Computed values

Task: estimate the PBE result for NbTaHf₂C₄ (space group C2/m, monoclinic) ((001)-plane biaxial strain: -1.5%).
Answer: average DOS within approximately ±0.2 eV of the Fermi level 0.289 states/eV per atom, energy difference ΔE with respect to the unstrained lattice 10.96 meV per atom and mean in-plane normal stress in the tension-positive convention -10.12 GPa

Q: What does PBE give for a 2D sheet of WNbS₄ (under an in-plane biaxial strain of +2%)?
A: The average DOS within approximately ±0.2 eV of the Fermi level is 0.419 states/eV per atom, the energy difference ΔE with respect to the unstrained lattice is 11.09 meV per atom and the average in-plane stress (tensile positive) is 2.871 N/m.

Q: What does revPBE give for AlGaNAs (space group P3m1, trigonal)?
A: The average DOS within approximately ±0.2 eV of the Fermi level is 0.079 states/eV per atom.

Task: estimate the PBEsol result for WTi₄CN₄ (space group P3m1, trigonal).
Answer: average DOS within approximately ±0.2 eV of the Fermi level 0.622 states/eV per atom, spin polarisation near the Fermi level 20.01 % and largest single-site spin moment (m_max) 0.259 μ_B

Task: estimate the PBE result for Ti₄CN₃ (space group P4/mmm, tetragonal) (-1% [001] uniaxial strain).
Answer: average DOS within approximately ±0.2 eV of the Fermi level 0.396 states/eV per atom, energy difference ΔE with respect to the unstrained lattice 1.549 meV per atom and uniaxial tensile stress (negative in compression) -5.213 GPa

Task: estimate the PBE result for GaCoFe₂ (space group Fm3̄m, cubic).
Answer: average DOS within approximately ±0.2 eV of the Fermi level 1.095 states/eV per atom, average Fermi velocity 2.688 10⁵ m/s, spin polarisation near the Fermi level -54.19 % and largest single-site spin moment (m_max) 2.022 μ_B

Task: estimate the r2SCAN+rVV10 result for HgPbSe₂ (space group P6̄m2, hexagonal).
Answer: average DOS within approximately ±0.2 eV of the Fermi level 0.136 states/eV per atom

Task: estimate the PBE+D3(BJ) result for VSnSe4 (space group P-3m1) (+3.6% shear strain between [1-100] and [0001]).
Answer: average DOS within approximately ±0.2 eV of the Fermi level 0.442 states/eV per atom, spin polarisation near the Fermi level 69.76 %, largest single-site spin moment (m_max) 1.331 μ_B, energy difference ΔE with respect to the unstrained lattice 1.007 meV per atom and τ 0.382 GPa

Task: estimate the LDA (VWN) result for Co2NiIn3 (space group P-3m1).
Answer: average DOS within approximately ±0.2 eV of the Fermi level 0.684 states/eV per atom, spin polarisation near the Fermi level -18.76 % and largest single-site spin moment (m_max) 0.709 μ_B

Q: What does r2SCAN give for a sheet of SnMoTe4?
A: The average DOS within approximately ±0.2 eV of the Fermi level is 0.483 states/eV per atom.

Q: What does PBE give for In2AlN2As (space group Imm2) (on the lattice of In2GaN2As)?
A: The average DOS within approximately ±0.2 eV of the Fermi level is 0.038 states/eV per atom.

Task: estimate the PBEsol result for Cd₃Ni₃S₄ (space group Pm, monoclinic) (remark: doubtful).
Answer: average DOS within approximately ±0.2 eV of the Fermi level 0.282 states/eV per atom

Q: What does PBEsol give for Cu3In5 (space group Pm) (-0.5% biaxial strain in the (001) plane)?
A: The average DOS within approximately ±0.2 eV of the Fermi level is 0.350 states/eV per atom, the energy difference ΔE with respect to the unstrained lattice is 0.414 meV per atom and the mean in-plane normal stress in the tension-positive convention is -0.487 GPa.

Q: What does LDA give for Al₄Se₃Te₃ (space group P2/m, monoclinic) ((001)-plane biaxial strain: -1.5%)?
A: The average DOS within approximately ±0.2 eV of the Fermi level is 0.180 states/eV per atom.

Task: estimate the PBEsol result for As₂FeAlO₆ (space group C2/m, monoclinic).
Answer: average DOS within approximately ±0.2 eV of the Fermi level 0.302 states/eV per atom and spin polarisation near the Fermi level -61.92 %

Q: What does PBE give for PdNiSi2 (space group P21/m) (remark: doubtful: the k-mesh, or the interpolation on it, may be too coarse)?
A: The average DOS within approximately ±0.2 eV of the Fermi level is 0.326 states/eV per atom.